First-principles data

- perovskite-type SrTiO$_{3}$/CaTiO$_{3}$ superlattice with (001) interfaces, 1 and 3 cation planes in turn, stress-free, space group Pmc21, pseudocubic axes a ≤ b, single domain at 0 K and fixed strain: r2SCAN+rVV10 with PBEsol's Born charges and ε∞ (remark: this method missed its lab check; functionals disagree over twofold along one direction; omits the quantum motion that keeps real SrTiO3 non-polar) lowest principal static permittivity 158, middle principal static permittivity 230, highest principal static permittivity 337
- copper [Fm$\bar{3}$m, no. 225], Os diffusion via vacancies, substituting for Cu, as a complex with a vacant Cu site: optB86b-vdW on r2SCAN geometries (remark: the same calculation in r2SCAN missed its lab check on differences between solutes) activation energy of diffusion with equilibrium vacancies 2.57 eV, activation energy of diffusion at a fixed vacancy concentration 1.43 eV
- ferroelectric o-phase (Pca21) HfO$_{2}$ (001) layer between two grounded Mo (110) contacts, 8 cation planes thick, bcc Mo strained to fit the film, abrupt single-domain model, polarization counted from cubic fluorite, with 1/2 O removed and 1/2 N added for each outermost cation at its top interface, at the top electrode: LDA on r2SCAN+rVV10 geometries (remark: the same calculation in r2SCAN+rVV10 missed its lab check; includes any change in the interface's bonding) change in the electron barrier on polarization switching (pointing away from the electrode minus toward it) 0.49 eV
- purple plague [Fm$\bar{3}$m, no. 225], La diffusion via vacancies, substituting for Al, as a complex with a vacant Al site: PBEsol on r2SCAN geometries (remark: the same calculation in r2SCAN missed its lab check; an upper bound) activation energy of diffusion at a fixed vacancy concentration -0.54 eV
- aqueous conversion of [SiO2(C6H5O3)(OH)]²⁻ (tetrahedral, singlet, ligand bound by 1 phenolic O) to [Si(C6H5O3)(OH)5]²⁻ (octahedral, singlet, ligand bound by 1 phenolic O), balanced by liquid water; ligand, in any protonation state: maltolate: PBE0-D3(BJ)/SMD//B3LYP-D4 with no outer waters (remark: not checked against measurements) standard Gibbs energy change at 25 °C 28.7 kJ/mol
- wet-chemical Si-H bond oxidation by aqueous H$_{2}$O$_{2}$ in a Si(SiH$_{3}$)$_{3}$-H cluster representing silicon, microsolvated by 2 additional H2O, c(etchant) = 1 mol/L, oxidation in multiple steps: ωB97M-V/SMD//B3LYP-D4 (remark: this method missed its lab check) electronic energy of the reactant complex relative to the separated reactants -18.4 kJ/mol, electronic energy of the first transition state relative to the separated reactants (Si-O forms) 77.5 kJ/mol, electronic energy of the intermediate relative to the separated reactants (adduct) 71.3 kJ/mol, electronic energy of the second transition state relative to the separated reactants (H-O forms, Si-H breaks and O-O breaks) 105.7 kJ/mol, electronic energy of the product complex relative to the separated reactants -435.4 kJ/mol
- β-Si3N4 [P63/m], Ge on Si's site next to Hf on Si's site, charge -1, spin 1/2, about C1 symmetry, nucleus: Si with 4 N at 1.72 to 1.74 Å, 4.61 Å from the atom with the most spin: DD-PBE0 on HSE06 geometries (remark: this charge is never the stable one) net spin on the atom (in its Voronoi cell) 0.020 electrons
- bare InP(110), etch step *PH2 + *PH → *P + PH3(g) (PH3 forming from PH2 and a neighbouring PH; once the site has reacted with 3 HCl), 1.47 nm² cell: r2SCAN+rVV10 (remark: the reference surface relaxed to a lower form; the saddle covers only a later part of the step) Bader charge of the reacting H atom at the transition state 0.09 e
- nickel monoaluminide [Pm$\bar{3}$m, no. 221], off-center F_Ni paired with off-center O_Ni, CsCl-type structure, 108-site supercell: DFT-r2SCAN (remark: not checked against measurements; may include binding to the vacancies beside the guests; the two sharing one site, which wasn't tried, may be lower; the interaction reaches far, so further shells and periodic images may matter) binding energy (of the most stable configuration found, positive if they attract) 1.189 eV
- amorphous Ga2O3, Ga atom (bonded to 4 O; 3.40 Å from the defect) at interstitial H (charge +1; as a hydroxyl; nearest metals Ga at 2.5 Å, Ga at 2.5 Å, Ga at 2.8 Å, Ga at 2.9 Å and Ga at 3.2 Å): DFT-r2SCAN (remark: such values missed their lab check; a learned potential made the glass; includes a lasting rearrangement of the glass) quadrupole coupling C_Q of ⁷¹Ga -17.3 MHz, field-gradient asymmetry η 0.52
- disilicon dinitride oxide, N primary knock-on atom (PKA), Si2N2O-type structure (a > b > c), 3 Si neighbours, 200 atoms, 0 K, knock-on launched ≈3° from [010], 26° off the nearest bonded-neighbour direction, 0.6 Å impact parameter with the N atom 2.8 Å ahead, single 27.1 eV recoil: r2SCAN molecular dynamics potential energy over the perfect crystal's (at 26.37 fs) 15.04 eV, potential energy over the perfect crystal's (at 39.17 fs) 20.68 eV, potential energy over the perfect crystal's (at 59.35 fs) 20.18 eV, potential energy over the perfect crystal's (at 87.25 fs) 18.88 eV, potential energy over the perfect crystal's (at 131.74 fs) 16.53 eV, potential energy over the perfect crystal's (at 195.11 fs) 15.44 eV
- theta-alumina, nearest-neighbor $\mathrm{F_{O}}$–$\mathrm{Mg_{Al}}$ pair, charge +1, spin 1/2, on the O site with 3 Al at a mean 1.83 Å and the Al site with 6 O at a mean 1.93 Å, about C1 symmetry, nucleus: O with 3 Al at 1.77 to 1.87 Å, 2.63 Å from the atom with the most spin: r2SCAN on HSE06 geometries (remark: HSE06, which gave the structure, may spread the hole too far) quadrupole coupling eQVzz/h of ¹⁷O 3.19 MHz, net spin on the atom (in its Voronoi cell) 0.075 electrons
- amorphous gallium-zinc oxide (1:2 Ga:Zn), O atom (bonded to 1 Ga and 3 Zn; 3.97 Å from the defect) at an O vacancy (charge 0; the missing O was bonded to 1 Ga and 3 Zn; nearest metals Zn at 1.4 Å, Ga at 1.7 Å, Zn at 1.9 Å, Zn at 2.4 Å and Zn at 3.4 Å): DFT-r2SCAN (remark: not checked against measurements; a learned potential made the glass; with the core hole its sign may differ) initial-state O 1s binding-energy shift (relative to its element's mean in the defect-free film) 0.06 eV, initial-state O 1s binding-energy shift (relative to the same atom without the defect) 0.09 eV
- vacant O site near the interface of orthorhombic-phase Hf$_{0.5}$Zr$_{0.5}$O$_{2}$(100) on amorphous Al$_{2}$O$_{3}$, z = 2.9 Å into a-Al$_{2}$O$_{3}$ (z = 0 at interface 2), bonding neighbors: 3 Al: DFT-HSE06 (remark: one site in one model) net spin moment (charge state +1) 1 μB, shortest distance across the vacancy, Al-Al (charge state +1) 3.00 Å, largest Hirshfeld spin of one atom, on Al (charge state +1) 0.21 μB
- gaseous B(O)H, name: hydridooxoboron: binary-encounter-Bethe (BEB) theory on G0W0 levels//ωB97X-D3(BJ) (remark: not checked against measurements) total electron-impact ionization cross section at 15 eV 0.127 Å², total electron-impact ionization cross section at 20 eV 0.834 Å², total electron-impact ionization cross section at 30 eV 2.01 Å², total electron-impact ionization cross section at 50 eV 3.11 Å², total electron-impact ionization cross section at 70 eV 3.45 Å², total electron-impact ionization cross section at 100 eV 3.49 Å²
- an N vacancy near the interface of Si3N4 on Si(111), 1.2 Å into the amorphous Si3N4 from interface 1, at a site bonded to 3 Si: DFT-r2SCAN (remark: one site in one model; one charge is only metastable; the defect moves or rebonds away from this site; the same calculation in HSE06 missed its lab check) transition level above valence band of Si (+1/0) 1.29 eV
- otherwise clean Si(001)-2×1 with one C atom in the nearest like top site not bonded to the site, reaction SiH2Cl* → SiHCl* + H* (decomposition of an adsorbed fragment; the group's H moves to a surface Si atom that is three or more bonds from its site, and its Si atom bonds to a surface C atom that is two bonds from its site) at the two atoms of one dimer (Si-SiH2Cl and Si-Cl), periodic surface cell, 2.36 nm²: transition-state theory on RPBE//r2SCAN+rVV10 (remark: r2SCAN+rVV10 missed its lab check on barriers; a lower path may exist; the reference surface relaxed to a lower form) log10 of the rate constant of crossing the barrier in s⁻¹ (400 °C) 1.2
- boron arsenide [F$\bar{4}$3m, no. 216], germanium on the arsenic sublattice at the As-core 30° Shockley partial dislocation, Burgers vector 1/6⟨112⟩, line along ⟨110⟩, glide plane (111), core structure: glide set, with its core atoms paired along the line, one defect per 13.5 Å of line: dielectric-dependent r2SCAN hybrid on r2SCAN geometries (remark: the same calculation in r2SCAN missed its lab check in Si; includes the potential of a charged line, which depends on the cell) binding energy to the dislocation (positive if they attract, charge -1) 0.80 eV
- ($\bar{1}$11) surface of HfF$_{4}$, ligand transfer F* + HCl → Cl* + HF, which hands Cl to a top Hf atom (originally bonded to 6 F), 1.78 nm^2 surface supercell: r2SCAN+rVV10 (remark: this method missed its lab check on barriers; a more strongly bound state lies off this path; the barrier may be largely the molecule's release from another site) overall barrier (largest rise from any state to a later one, desorption included) 0.74 eV
- the reaction SiHBr3* → SiHBr2* + Br* on W(110): rev-vdW-DF2 (remark: not checked against measurements) reaction energy (each species adsorbed separately) -2.98 eV
- α-quartz SiO2(10-10) with 7.6 vicinal silanols per nm², after replacing 7.6 OH per nm² by Cl, reaction OH(surface) + 1/2 Cl2(g) → Cl(surface) + 1/2 O2(g) + 1/2 H2(g), 1.31 nm² cell: r2SCAN+rVV10 (remark: not checked against measurements) mean reaction energy (from zero up to this coverage) 1.94 eV
- monoclinic HfO2 [P21/c], Sn on Hf's site next to W on Hf's site, charge -1, spin 1/2, about C1 symmetry, nucleus: Hf with 7 O at 2.05 to 2.24 Å, 3.4 Å from the atom with the most spin: DFT-HSE06 (remark: this charge is never the stable one; may be spin-contaminated) net spin on the atom (in its Voronoi cell) 0.004 electrons, net d spin on the atom (in its PAW sphere) 0.003 electrons
- amorphous In-Zn oxide (In:Zn = 1:5), 15 O atoms (those within 4 Å of the defect) at an O vacancy with one H 2.3 Å away (charge -1; as H on metal; the missing O was bonded to 1 In and 4 Zn; the metals nearest to the vacant site are Zn at 1.5 Å, Zn at 1.7 Å, Zn at 2.0 Å, Zn at 2.4 Å and In at 2.4 Å): DFT-r2SCAN (remark: not checked against measurements; a learned potential made the glass; it may ionize in a larger cell; metals trap two of the electrons, and in HSE06 such forms are almost never as stable as charge +1; without the cell's charged background, about 0.2 eV higher per unit of positive charge) mean initial-state O 1s binding-energy shift (relative to the same atoms without the defect) -0.12 eV
- Hf$_{0.5}$Zr$_{0.5}$O$_{2}$ in the polar orthorhombic Pca2_1 structure doped with Si at 6.25% of cation sites and containing uncompensated O vacancies at 1.56% of O sites, cell relaxed to zero stress, single Hf$_{15}$Zr$_{15}$Si$_{2}$O$_{63}$ SQS, all units switched together via the tetragonal structure: DFT-r2SCAN (remark: not checked against measurements; the tetragonal structure is distorted) energy of the reversed state relative to the start, with the dopants left in place 32.8 meV per formula unit, spontaneous polarization (half the charge switched along c) 40.9 μC/cm²